First-principles data

[r2SCAN] Sr2AlO3Cl [P4/nmm]: effective hole mass parallel to the ab plane = 0.94 m₀
[r2SCAN+U] Mn4B2S6O25 [P-3]: effective hole mass parallel to the ab plane = 33 m₀, mh* (∥ c) = 12 m₀
[r2SCAN] Rb3K2OsO6 [C2/m]: mh* at 12° from [101] = 6.1 m₀, mh* at 12° from [10−1] = 12 m₀, b-axis hole effective mass = 19 m₀
[r2SCAN+rVV10] Cu2HgSiTe2Se2 [Fmm2]: hole eff. mass (a direction) = 0.47 m₀, mh* (∥ c) = 0.73 m₀, b-axis hole effective mass = 1.7 m₀
[r2SCAN+rVV10] MnInSn2S5 [P2_1]: effective hole mass along a direction tilted 17° from the normal to the a–b plane = 0.51 m₀, b-axis hole effective mass = 0.52 m₀, hole effective mass at 17 degrees from the crystallographic a direction = 3.2 m₀
[r2SCAN] EuBS3O12 [C2/c]: effective mass of holes along c* = 22 m₀, b-axis hole effective mass = 33 m₀
[r2SCAN+rVV10] SrErInBr6 [P-31c]: effective hole mass parallel to the ab plane = 0.77 m₀, mh* (∥ c) = 0.75 m₀
[r2SCAN+rVV10] Ca8As5H [I-4]: effective hole mass parallel to the ab plane = 0.76 m₀, mh* (∥ c) = 1.0 m₀
[r2SCAN+U] MnFeO3 [Ibca]: mh* (∥ c) = 1.5 m₀
[r2SCAN] Sr3Te2O9 [P63/mmc]: effective hole mass parallel to the ab plane = 1.7 m₀, mh* (∥ c) = 2.6 m₀
[r2SCAN+U] MnReF6 [R-3]: effective hole mass parallel to the ab plane = 30 m₀, mh* (∥ c) = 12 m₀
[r2SCAN+U] Rb2CoPdCl6 [R-3m]: effective hole mass parallel to the ab plane = 2.5 m₀, mh* (∥ c) = 1.8 m₀